Simulation summary

When Ta2NbN3 [P-6] is calculated with DFT-r2SCAN, the ρ_calc is 12.05 g cm⁻³, the formation energy with respect to competing phases is -1 meV atom⁻¹, the cohesive energy per atom is 7.44 eV atom⁻¹ and the density of states at the Fermi energy is 0.09 per eV per atom.
We ran DFT-r2SCAN on InNbO4 [P2/c] and found that its ρ_calc is 6.22 g cm⁻³, its formation energy with respect to competing phases is -54 meV atom⁻¹ and its cohesive energy per atom is 5.88 eV atom⁻¹.
We ran G0W0 from r2SCAN on Ba2HfO4 [I4/mmm] and found that its calculated electronic energy gap Eg in the G0W0 approximation is 5.32 eV.
We ran DFT-r2SCAN on B4CMoTi2 [R3m] (no spin) and found that its average volume per atom is 9 Å³/atom.
We ran r2SCAN+rVV10 on AgBiK2 [Cmcm] and found that its net spin moment is 0.0 μB per atom.
We ran DFT-HSE06 on Sr2BiScO6 [P21/c] and found that its E_form is -2.5 eV atom⁻¹.
When Ca2O12Re3 [C2/c] is calculated with DFT-r2SCAN, the net spin moment is 0.1 μB per atom.
We ran DFT-HSE06 on KN3Zr2 [P-3m1] and found that its average volume per atom is 14 Å³/atom.
When MgZnBe2Se4 [I-4] is calculated with DFT-HSE06, the calculated bandgap energy is 3.6 eV.
We ran DFT-r2SCAN on C9F6LiSc7Ta4W [Cm] and found that its ⟨γ⟩_Wulff is 0.55 J/m^2, its fraction of the Wulff shape covered by the predominant {hkl} family is 72 %, its particle flatness (Wulff model) is 5.75, its elongation ratio of the Wulff shape is 1, its Wulff shape sphericity Ψ is 0.55 and its formation energy of a 5-nanometer particle is -1.694 eV atom⁻¹.
We ran DFT-r2SCAN on Na2O2Zn [P21/c] and found that its modulus of elasticity in shear is 33 GPa and its modulus of elasticity is 84 GPa.
We ran DFT-r2SCAN on Sc4Te4Se [I4/m] and found that its compression modulus is 55 GPa.
When Ni5Ta3O12 [R-3] is calculated with r2SCAN+U, the ρ_calc is 7.96 g cm⁻³ and the formation energy with respect to competing phases is 116 meV atom⁻¹.
When Ba4KMg4Na7O32P8 [P1] is calculated with DFT-r2SCAN, the modulus of elasticity in shear is 48 GPa and the modulus of elasticity is 120 GPa.
We ran r2SCAN+U+rVV10 on the N4NiO6 (010) surface [Pc] and found that its specific surface energy is 0.8 J/m^2.
We ran DFT (LDA) on the WC-type molybdenum monocarbide (21-30) surface and found that its specific surface energy is 4.0 J/m^2.